Simulation summary

TaNb4Ni4P4 (I4/m); r2SCAN meta-GGA (remark: +4.06 eV and +3.53 eV on other faces); r2SCAN-calculated ΔΔE_ads(C − O) 4.02 eV
Th3Ni3As4 (I-43d, cubic); r2SCAN meta-GGA (remark: +5.25 eV on another face); r2SCAN-calculated ΔΔE_ads(C − O) 4.80 eV